DFT results

## Zn<sub>3</sub>HgS<sub>2</sub>Te<sub>2</sub> in P3m1, ε<sub>biax</sub> = -1.5% in the (0001) plane
Stillinger-Weber (force field) results
volume per atom: 25 Å³/atom

## AuI, sheet
LDA results
remark: doubtful: it relaxed to a cell whose proportions differ from the given one's by over 8%
electron affinity: 3.4 eV

## B2 YMg in Pm-3m
GGA-PBE results
bulk modulus K: 41 GPa
lab value: bulk modulus 42 GPa (Voigt average from measured stiffnesses)

## MnP-type FeAs, +3.6% [001]/[100] shear strain
PET-OMat-S (machine-learned potential) results
total energy per atom referenced to zero strain: 6.310 meV per atom
shear stress: 4.168 GPa

## SnSi<sub>2</sub> in Imma, at 3 GPa
GGA-PBEsol results
a: 3.958 Å
b-axis lattice constant: 12.18 Å
unit-cell parameter c: 5.756 Å
mass density: 4.186 g/cc
mean NN distance: 2.400 Å
mean distance between the tin site and the 4 closest atoms: 2.647 Å

## ZnCdS<sub>2</sub> in P3m1
LDA results
volume per atom: 22 Å³/atom

## Ga<sub>5</sub>AsSb<sub>4</sub> in Imm2
GGA-PBE results
a: 4.345 Å
b-axis lattice constant: 21.66 Å
unit-cell parameter c: 6.100 Å
mass density: 5.269 g/cc
mean NN distance: 2.616 Å
minimum first-shell coordination distance d<sub>min</sub> of Sb: 2.672 Å

## Zn<sub>2</sub>CaP<sub>2</sub> in P-3m1, same cell size and shape as CaZn<sub>2</sub>As<sub>2</sub>
GGA-PBEsol results
remark: without LO-TO splitting
ω<sub>max</sub>(Γ): 269 cm⁻¹

## TlInPt in F-43m
PET-OMAD-S (machine-learned potential) results
bulk modulus K: 88 GPa

## 3R-NbS<sub>2</sub> in R3m
PBE+D3(BJ) results
volume per atom: 18 Å³/atom

## SiO<sub>2</sub> in I4/mmm, ε<sub>biax</sub> = +1% in the (001) plane
r²SCAN results
remark: doubtful
directionally averaged hole effective mass (harmonic mean): 1.610 m_e

## SnCdCu<sub>2</sub>O<sub>4</sub> in P4mm
rVV10 results
remark: doubtful
max. atomic spin moment m<sub>s</sub>: 0.153 μ_B